{"compound": "H|Ge1Si1|H at +1% strain with 15×10¹² electrons per cm²", "method": "r²SCAN", "Stark shift of the gap [meV]": 17}
{"compound": "Br/Si₂/CN slab with +2% strain and electron doping of 25×10¹² cm⁻²", "method": "VASP (PBE, rigid bands)", "Stark shift of the gap [meV]": 16, "gate voltage [V]": 1.85, "capacitance-equivalent thickness [nm]": 1.41}